First-principles data

Zr2TiVC4 (zirconium titanium vanadium carbide) (Pmmm, #47) by DFT (PBE) → density of states within about 0.2 eV of the Fermi level 0.320 states/eV per atom
MnCoPd3Ni3 intermetallic (P4mm, #99) by DFT (PBE) → net moment 1.05 μB/atom